LiZrPdIn [F-43m] / HSE06 / calculated maximum bandgap in the neighbourhood of the Fermi energy: 0.825 eV / calculated energy gap between occupied and unoccupied states: 0.825 eV
Ga2BN3 [Imm2, orthorhombic] / PBEsol / calculated E_gap: 2.7 eV
HfZrAg (110) [P4/mmm, tetragonal], 9.0-Å-thick slab / LDA / work function Φ: 3.5 eV
Cu [Fm-3m] / PBEsol+D3(BJ) / DOS within ~0.4 eV of EF: 0.285 states/eV per atom
Ir3InAl2 [P4/mmm, tetragonal], Si_In, sublattice concentration 1/4 / HSE06 (remark: doubtful) / DOS within ~0.4 eV of EF: 0.177 states/eV per atom
Pd5Al2 [C2/c], (001) surface, 10.7 Å film / AM05 / DOS within ~0.2 eV of EF: 0.422 states/eV per atom
AgCu2Al4 (10-11) [R-3m, rhombohedral], 12.0-Å-thick slab / PBEsol / DOS within ~0.2 eV of EF: 0.353 states/eV per atom
Ta4CoP (101) [P4/mcc, tetragonal], 3.8-Å-thick slab / HSE06 / calculated E_gap: 0.0 eV
Hf4Mn2FeCo5 [C2/m, monoclinic] / MACE-MPA-0 (machine-learned potential) / modulus of rigidity (Hill average): 66.22 GPa / Young's modulus (Voigt–Reuss–Hill average): 175.5 GPa / maximum zone-centre phonon frequency ω_max of the modelled cell: 309.1 cm^-1 / formation energy referenced to the R-3m phases of Hf2MnCo3 and Hf2MnFe3: 2.326 meV atom⁻¹ / Poisson's ratio (Hill): 0.325 / longitudinal sound velocity vl (polycrystalline): 4.676 km/s
MnPdAl2 [P4/mmm, tetragonal] / PBEsol / volume: 13 Å^3/atom
Mg2HfPd9 [P4/mmm, tetragonal], neutral Pd_Mg, supercell of 48 atoms / BEEF-vdW / DOS within ~0.4 eV of EF: 0.761 states/eV per atom
CrPdP, slab model of the (10-10) surface, ca. 11 Å thick, outermost chromium exchanged for molybdenum / PBEsol / DOS within ~0.2 eV of EF: 0.559 states/eV per atom / spin polarization near the Fermi level: 26.08 % / largest atomic spin magnetic moment: 2.918 μ_B
In5AlP4Sb2 [Pm, monoclinic] / MN15 / calculated E_gap: 1.5 eV
VMoN2 [P-6m2], (11-20) surface, 4.2 Å film / r2SCAN+D3(BJ)-ATM / DOS within ~0.2 eV of EF: 0.707 states/eV per atom
LaH2Cl, 2D form / HSE12s / ionization energy: 6.7 eV
Mn4Cr3Ru [Pmmm, orthorhombic] / OFR2 (remark: doubtful) / DOS within ~0.4 eV of EF: 0.877 states/eV per atom / spin polarization near the Fermi level: 48.74 % / largest atomic spin magnetic moment: 2.974 μ_B